Calculated properties

harmonic transition-state theory on optB88-vdW//rev-vdW-DF2 gives the elementary step Mo(CH₂CHCHCH₂)₃* → Mo(CH₂CHCHCH₂)₂(CH₂CHCHCH)* + H* on NH-covered Mo(110) with 9.1 preadsorbed NH per nm² (1.75 nm² cell) (remark: the same calculation in rev-vdW-DF2 missed its lab check on clean surfaces' barriers; an adsorbed state may be short-lived; the layer has a lower arrangement that the search missed; the barrier may be too low, as DFT didn't follow the whole path; may be too fast, as any rise to the separated fragments isn't counted) a log10 of the forward rate constant in s⁻¹ (200 °C) of 4.0, a log10 of the forward rate constant in s⁻¹ (300 °C) of 5.6 and a log10 of the forward rate constant in s⁻¹ (400 °C) of 6.7.
HISS predicts that interstitial O near the interface of amorphous La2O3 on amorphous SiO2 (3.2 Å into the amorphous La2O3 from interface 1, bonded to 4 La + 1 O at charge +2, bonded to 4 La at charge -2, Fermi level at the VBM of amorphous La2O3, against O2 molecules) (remark: one site in one model; includes a wider rearrangement of the stack; its depth differs with its charge; not checked against measurements) has a formation energy (charge -1) of 2.52 eV.
PBEsol on r2SCAN geometries gives an added Bi atom in a-Ni₅₅W₄₅ (relaxed from the largest voids, mean over sites) (remark: the same calculation in r2SCAN missed its lab check; a learned potential made the glass; other atoms move most in some hops; single hops understate the barrier to diffusion) a barrier of the easiest single hop of 1.94 eV.
DFT (r2SCAN) predicts that heavily Be-doped 4H-SiC (P6_3mc) with 6.25% substitution on the C sublattice (3.0×10²¹ cm⁻³) (periodic array of neutral dopants, site beside 4 Si (quasi-cubic), at the undoped r2SCAN lattice, a competing form, moved to the site beside 4 Si (hexagonal), site symmetry 3m) (remark: not checked against measurements) has an energy relative to the preferred form with site symmetry 3m of 0.02 eV, a mean nearest-neighbor distance of Be of 2.030 Å, a shortest nearest-neighbor distance of Be of 1.976 Å, a longest nearest-neighbor distance of Be of 2.048 Å, a displacement of Be from the lattice site of 0.09 Å and a magnetic moment per dopant of 0.63 μB.
DD-r2SCAN predicts that the P(Se) defect in cubic ZnSe (net spin 0 μB at charge +1 and 1 μB at charge 0) has a transition level above valence band (+1/0) of 0.24 eV and a transition level below conduction band (+1/0) of 2.56 eV.
DD-PBE0 on HSE06 geometries gives the Si(Hf)–Al(Zr) center in ordered Hf₀.₅Zr₀.₅O₂ (Pc) (polar orthorhombic phase, Hf and Zr in alternate (001) planes, charge 0, spin 1/2, about C1 symmetry, nucleus: Hf with 7 O at 2.00 to 2.74 Å, 2.74 Å from the atom with the most spin) (remark: a lower, rearranged state exists) a net spin on the atom (in its Voronoi cell) of -0.002 electrons.
RPBE on rescaled r2SCAN geometries predicts that one O atom captured by the B monovacancy in hexagonal NbB₂ (P6/mmm) (O next to 1 B, including the vacancy's formation, O taken from O2 gas, removed B referred to the pure element) (remark: not checked against measurements; the real crystal is probably full of vacancies, unlike this ideal one) has a solution energy (without zero-point energy) of 1.31 eV and a solution energy (with zero-point energy from r2SCAN) of 1.35 eV.
DFT (r2SCAN) gives a Ga atom (bonded to 5 O at 1.90 to 2.07 Å) in amorphous In-Ga oxide (In:Ga = 3:1) (defect-free, quenched sample 8) (remark: such values missed their lab check; a learned potential made the glass) a quadrupole coupling C_Q of ⁷¹Ga of -12.6 MHz and a field-gradient asymmetry η of 0.62.